First-principles data

* K2AcLaS4 (space group P2/m), Cu_i^{0}, 32 atoms/cell: PBEsol computed maximum gap around the Fermi energy 2.215 eV, computed E_LUMO − E_HOMO 0.000 eV
* Pb2CdSnSe4 (space group R-3m), V_Se^{0} (next to 3 Cd and 3 Pb), 32 atoms/cell: mBEEF computed maximum gap around the Fermi energy 0.246 eV, computed E_LUMO − E_HOMO 0.087 eV
* YScN2 (space group Pmm2): r2SCAN computed maximum gap around the Fermi energy 0.479 eV, computed E_LUMO − E_HOMO 0.479 eV
* Sr3Al2P4 (space group C2/c), As_P (site 1 of 2), 1/16 substitution: DD-r2SCANH computed maximum gap around the Fermi energy 2.269 eV, computed E_LUMO − E_HOMO 2.269 eV